Pt3Se4Te2 (space group P3m1), 2D sheet, 2 layers / rev-vdW-DF2 / DOS within ~0.2 eV of EF: 0.305 states/eV per atom
delta′-NNb (space group P63/mmc), (10-10) face, 5.1 Å film / PBEsol / DOS within ~0.2 eV of EF: 0.783 states/eV per atom